Formula, Space group, Theory, Modulus of the manganese nuclear quadrupole coupling e²Qq/h [MHz], Highest nuclear quadrupole resonance frequency of manganese [MHz], EFG tensor eigenvalue V_zz for Tc [×10²¹ V/m²], η of the EFG at Tc, Modulus of the technetium nuclear quadrupole coupling e²Qq/h [MHz], Highest nuclear quadrupole resonance frequency of technetium [MHz]
trigonal K1 Mn1 O8 Tc2, #164, r²SCAN, 2.68, 0.805, 3.46, 0.00, 10.8, 1.80